Simulation summary

We ran rVV10+SOC on tetragonal LaRuIrP<sub>2</sub> in I-4m2 and found that its density of states within about 0.4 eV of the Fermi energy is 0.517 states/eV per atom.
When the (100) tetragonal Li<sub>2</sub>HgSiSe<sub>4</sub> surface in I-42m (8.6 Å film) is calculated with EV93, the valence band maximum below the vacuum level is 4.60 eV.
We ran HSE12s on Hf3Zr2CN4 in I4/mmm and found that its calculated E<sub>gap</sub> is 0.00 eV.
When a neutral Co-site vacancy (14-fold site) in monoclinic Ti<sub>5</sub>Co<sub>6</sub>Cu in C2/m (24-atom cell, from the pure elements) is calculated with DFT (LDA) (remark: doubtful: it includes the strain energy of another functional's geometry), the ΔE<sub>f</sub> is 1.56 eV.
We ran vdW-DF2 on the (100) orthorhombic Nb<sub>2</sub>Pd surface in Fmmm (5.4 Å film) (remark: doubtful: it includes the strain energy of another functional's geometry) and found that its E<sub>surf</sub> is 1.80 J m⁻².
We ran hybrid DFT (HSE06) on the (010) monoclinic V<sub>4</sub>Rh surface in C2/m (8.3 Å film) and found that its density of states within about 0.2 eV of the Fermi energy is 0.749 states/eV per atom.
We ran PET-OMat-S (machine-learned potential) on Ge incorporated on the Al sublattice (8-fold site) in rhombohedral TiIr<sub>2</sub>RhAl<sub>4</sub> in R-3m (1 in 16) (remark: not the ground state) and found that its energy of substitution is 0.57 eV.
When monoclinic MgCd<sub>2</sub>Sc<sub>6</sub>In<sub>3</sub> in C2/m is calculated with PET-MAD-S 1.6 (machine-learned potential), the Θ<sub>D</sub> (elastic) is 290.7 K.
We ran WC on Ag substituting for Mo in Ta2WMo in F-43m (1 in 8) and found that its density of states within about 0.4 eV of the Fermi energy is 0.720 states/eV per atom.
We ran r2SCAN+rVV10 on orthorhombic TiNiAl<sub>2</sub> in Cmcm and found that its V/N is 14.2 Å³/atom.
We ran LAK on Cr substituting for Bi in rhombohedral BiAlO3 in R3c (1 in 8) and found that its total magnetic moment per cell is 3 Bohr magnetons and its maximum spin magnetic moment on a single atom is 2.929 Bohr magnetons.
When a (010) film of IrRhAl4 (about 7 Å thick (on the ordered crystal's own axes), with Pt for the outermost Al) is calculated with DFT (LDA), the WF is 5.28 eV.
We ran DFT (r2SCAN) on W substituting for Zr in ZrRhZnIn in F-43m (1 in 8) and found that its a-axis length is 6.493 Å, its doped-site bond distance d<sub>avg</sub>, averaged over the 8 nearest neighbours is 2.651 Å and its ΔV<sub>atom</sub>/V<sub>atom</sub> is -0.668 %.
When trigonal MgLaNi<sub>2</sub>Ga<sub>2</sub> in P-3m1 is calculated with HSE12s, the calculated E<sub>gap</sub> is 0.00 eV.
When Hf substituting for Ta (site 2 of 3) in Ti3Ta3V2C4 in P3m1 (1 in 12) is calculated with DFT (PBEsol), the density of states within about 0.4 eV of the Fermi energy is 0.707 states/eV per atom, the spin polarization P close to the Fermi level is 11.35 % and the maximum spin magnetic moment on a single atom is 1.283 Bohr magnetons.
When the (100) tetragonal ordered GaP<sub>0.2</sub>As<sub>0.4</sub>Sb<sub>0.4</sub> surface in I-4m2 (4.1 Å film) is calculated with hybrid DFT (HSE06), the valence band maximum below the vacuum level is 5.20 eV.
We ran hybrid DFT (HSE06) on monoclinic Cd<sub>3</sub>Zn<sub>3</sub>S<sub>2</sub>Te<sub>3</sub>Se in Pm (remark: doubtful: it includes the strain energy of another functional's geometry) and found that its mixing energy relative to Cd<sub>3</sub>Zn<sub>3</sub>S<sub>2</sub>Se<sub>4</sub> and Cd<sub>3</sub>Zn<sub>3</sub>S<sub>2</sub>Te<sub>4</sub> in the Pm structure is -1.087 meV atom⁻¹.
We ran LC-ωPBE on a neutral Li-site vacancy (site 1 of 3) in monoclinic Li<sub>5</sub>NbO<sub>5</sub> in C2/c (44-atom cell) (remark: doubtful: the run may have ended in a false, metastable or unconverged electronic or spin state) and found that its calculated widest DOS gap near the Fermi level E<sub>F</sub> is 5.403 eV, its calculated energy of the lowest unoccupied state relative to the highest occupied state is 0.000 eV and its maximum spin magnetic moment on a single atom is 0.277 Bohr magnetons.
We ran HSE12s on orthorhombic Nb<sub>5</sub>Cr in Cmmm and found that its density of states within about 0.2 eV of the Fermi energy is 1.040 states/eV per atom.
When the (110) facet of tetragonal ruthenium dioxide (RuO<sub>2</sub>) in P4<sub>2</sub>/mnm (9.5 Å film) is calculated with hybrid DFT (HSE06), the density of states within about 0.2 eV of the Fermi energy is 0.461 states/eV per atom.
We ran r2SCAN+D3(BJ)-ATM on P incorporated on the O sublattice (3-fold site) in M-type lutetium tantalate (1 in 16) and found that its energy of substitution is 7.99 eV.
When Ir5RhCo10 in C222 is calculated with DFT (r2SCAN), the magnetization M is 1.51 μB per atom.
Experiment gives WS2 (P63/mmc) a bulk modulus of 61 GPa. When 3R-tungsten disulfide is calculated with r2SCAN+D3(BJ), the bulk modulus B is 63 GPa.
When a neutral B-site vacancy (5-fold site) in orthorhombic cesium octahydrotriborate (CsB<sub>3</sub>H<sub>8</sub>) in Cmcm (72-atom cell) is calculated with DFT (r2SCAN), the total magnetic moment per cell is 1 Bohr magnetons and the maximum spin magnetic moment on a single atom is 0.249 Bohr magnetons.